Computed values

formula	case	method	remark	closest Mo···O contact, Mo of the molecule to O of the surface [angstrom]	closest Cl···Hf contact, Cl of the molecule to Hf of the surface [angstrom]	closest Cl···H contact, Cl of the molecule to H of the surface [angstrom]	Δd_max(Mo–Cl)/d_0 upon adsorption [%]	net molecular charge in the adsorbed state (Bader partitioning) [e]
hydroxylated monoclinic HfO2(-111), with 2.3 terminal OH and 2.3 bridging OH per nm²	MoOCl4 adsorbed, 1.31 nm² cell	r2SCAN+rVV10	includes a surface proton's move; the adsorbed molecule has a nearly broken bond	1.83	2.56	2.17	20	-0.43